Calculations on a Ga atom (bonded to 5 O; to 6 O without the defect; 3.74 Å from the defect) at interstitial H (charge -1; as H on metal; nearest metals Zn at 1.7 Å, Zn at 1.8 Å, In at 2.2 Å, Zn at 2.5 Å and In at 3.2 Å) in non-crystalline InGaZnO<sub>4</sub> with r2SCAN meta-GGA (remark: such values missed their lab check; a learned potential made the glass; usually not the lowest form at this charge) yield a quadrupole coupling C_Q of ⁷¹Ga of 15.7 MHz and a field-gradient asymmetry η of 0.58.